Simulation summary

cubic TiS<sub>2</sub> (space group Fd-3m, No. 227); r2SCAN; volumetric mass density: 3.15 g/cm3; E<sub>hull</sub> (compound itself excluded from the hull): 17 meV per atom; cohesive energy E<sub>c</sub>: 5.01 eV atom⁻¹; density of states at the Fermi level: 0.03 per eV per atom [experiment: TiS2 (P-3m1): density 3.22 g/cm³ (approximate), cohesive energy 4.94 eV per atom (heats of formation)]
scheelite-type CaZnF<sub>4</sub>; HSEsol; heat of formation: -3.31 eV atom⁻¹
tetragonal CaNi<sub>4</sub>P<sub>3</sub> (space group P4/mmm, No. 123), (0 0 1) surface plane; RPA, on RPBE's structures; E<sub>ads</sub>^RPA(CO): -0.33 eV
Nb2As4O15 (space group P21), (10-2) surface; r2SCAN; E<sub>vac</sub> − E<sub>VBM</sub>: 8.67 eV
orthorhombic KV<sub>3</sub>O<sub>7</sub> (space group Pmmn, No. 59); r²SCAN+U; atomic volume: 14.9 A^3/atom
TlSe-type TlInTe<sub>2</sub>; a fit to the RPA's screening (on r²SCAN's bands); range-separation parameter of the model dielectric function: 1.16 Å⁻¹
cubic Ta<sub>63</sub>NbN<sub>64</sub> (space group Fm-3m, No. 225); PBEsol; heat of formation: -1.05 eV atom⁻¹
luzonite-type In<sub>3</sub>GaAs<sub>4</sub> (space group P-43m, No. 215), nitrogen interstitial; the study of a defect (r²SCAN+rVV10, against HSE06's band edges, with one trapped carrier's self-interaction removed); ΔH<sub>f</sub> of the defect at E<sub>F</sub> = E<sub>VBM</sub> + E<sub>g</sub>/2 in its most favorable growth limit: 3.81 eV; midgap interstitial formation energy E<sub>form</sub> relative to the elemental phase: 2.78 eV
rhombohedral Cd<sub>12</sub>Zn<sub>4</sub>SeS<sub>15</sub> (space group R3m, No. 160); r²SCANh; heat of formation: -0.87 eV atom⁻¹
orthorhombic Ba<sub>2</sub>In<sub>2</sub>O<sub>5</sub>; NEVPT2; Cr³⁺ ⁴T2 band energy: 1.672 eV; Cr³⁺ ⁴T1(F) band energy: 2.68 eV
tetragonal MnSn<sub>4</sub> (space group I4/mmm, No. 139), (0 0 1) surface plane; r2SCAN (remark: on (001), next to Sn); r2SCAN activation energy for dissociation of adsorbed H<sub>2</sub>O: 0.97 eV; H<sub>2</sub>O dissociation barrier starting from the gas-phase molecule at the r2SCAN level: 0.84 eV; r2SCAN TS energy for H<sub>2</sub>O dissociation relative to the gas-phase molecule and clean surface: 0.839 eV
monoclinic Sr<sub>3</sub>CaSn<sub>4</sub>O<sub>12</sub> (space group Pm, No. 6); HSE06; calculated lowest direct bandgap: 3.81 eV; calculated E<sub>g</sub> (with SOC): 3.74 eV; volumetric mass density: 6.20 g/cm3; E<sub>hull</sub> (compound itself excluded from the hull): 8 meV per atom
defect chalcopyrite ZnAl<sub>2</sub>Te<sub>4</sub>; the study of doping limits (r²SCAN+rVV10, against HSE06's band edges); upper limit of the Fermi level under n-type doping, measured down from the CBM: 0.58 eV; p-type doping limit relative to the valence band maximum: 0.49 eV; minimum of the electron and hole doping limits: 0.49 eV
trigonal CaMgZnP<sub>2</sub> (space group P3m1, No. 156); r2SCAN; heat of formation: -1.00 eV atom⁻¹
orthorhombic LaRh<sub>5</sub>P<sub>2</sub> (space group Immm, No. 71), (1 0 3) surface plane; r2SCAN; surface energy per unit area: 1.54 J/m^2
rhombohedral Hg<sub>2</sub>In<sub>2</sub>S (space group R-3m, No. 166), (10-11) surface plane; r²SCAN+rVV10; workfunction: 4.09 eV